According to r2SCAN, Fe2Ni5 in C2/c has an average Fe Bader charge of 0.43 e and an average Ni Bader charge of -0.17 e. According to r2SCAN+U, Mo3Ba4O10 in C2/m has an average Ba Bader charge of 1.56 e, an average Mo Bader charge of 2.29 e and an average O Bader charge of -1.31 e.